Computed values

Formula; Space group; System; Functional; Result; lab value
copper; -; -; DFT (PBE); "electronic DOS in a window of about ±0.2 eV centered on the Fermi energy 0.306 states/eV per atom; ⟨vF⟩ 10.79 10⁵ m/s; GH 52.77 GPa; Young's modulus (Voigt–Reuss–Hill average) 141.2 GPa; elastic constant C11 181.9 GPa; elastic constant C12 127.3 GPa"; shear modulus = 44 GPa (fcc), Young's modulus = 130 GPa (fcc), C11 = 168 GPa (fcc, single crystal), C12 = 122 GPa (cubic, 298 K)
monoclinic C2GeMgN4; C2/m, No. 12; cell parameters taken from MgSnC2N4; DFT (PBE); "average nearest-neighbor distance 1.528 Å; average distance from the Ge site to its 6 nearest neighbors 2.492 Å"; -